| formula | symmetry | system | theory | remark | result | observed |
|---|---|---|---|---|---|---|
| Sb2SeTe2 | - | two-dimensional structure | DFT (PBEsol) | doubtful | valence band maximum below the vacuum level 5.5 eV | - |
| zirconium carbide (ZrC) | P63/mmc | - | DFT (PBE) | - | crystal density 5.561 g/cm³; average nearest-neighbor distance 2.245 Å; Zr–neighbour distance averaged over the 4 closest atoms 2.272 Å | ZrC (Fm-3m): density 6730 kg/m³ |
| BiSeI | Pnma | (010) surface, 8.4 Å film | RPBE | - | valence band maximum below the vacuum level 5.8 eV | BiSeI (Pnma): ionisation energy 6.3 eV (approximate; BiOI contamination observed on sample surface) |
| Ge2Sn3SiN8 | Pm | C-for-N substitution (C_N) (site 3 of 8), 12.5% C doping | DFT (r2SCAN) | - | net spin magnetisation per cell 1 Bohr magnetons; maximum local spin moment 0.413 Bohr magnetons | - |
| rubidium gold iodide (RbAuI3) | C2/m | (1 0 0) slab, 5.9 Å thick film | DFT (PBEsol) | - | theoretical lowest direct band-gap energy E_dir 0.672 eV | - |
| Si2CGe | P-4m2 | neutral antisite Ge on the Si sublattice (Ge_Si), -1% biaxial strain in the (001) plane of the ordered structure, 32-atom supercell | DFT (PBE) | - | average displacement of first-nearest-neighbor atoms away from the defect site 0.083 Å; largest host-atom relaxation distance 0.083 Å | - |
| platinum palladium silicide (PtPdSi) | F-43m | Ag-for-Pd substitution (Ag_Pd), 1 of 8 replaced | DFT (PBE) | doubtful | substitution energy 1.5 eV | - |
| Pb2SSe(1 0 0) surface | P4/nmm | 8.6 Å thick film | DFT (r2SCAN) | - | average nearest-neighbor distance 2.796 Å; height difference between the highest and lowest nuclei in the film 6.560 Å; minimum atomic pair distance r_min 2.746 Å | - |
| TiVS4 | P2/m | - | DFT-LDA | doubtful: it includes the strain energy of another functional's geometry | E_form -1.2 eV atom⁻¹ | - |
| ferroelectric orthorhombic HfO2(1 0 0) surface | - | 7.8 Å thick film | DFT (PBE) | - | theoretical band-gap energy 4.2 eV | bulk HfO2 (phase not stated): band gap 5.9 eV |
| Ru2Al3 | - | (001) film, about 7 Å thick | DFT-LDA | - | workfunction 3.6 eV | - |
| Sn4S5Se3 | P1 | I-for-Se substitution (I_Se) (site 1 of 3), 1 of 6 replaced | MACE-MPA-0+D3(BJ) (machine-learned potential) | - | substitution energy -0.3 eV | - |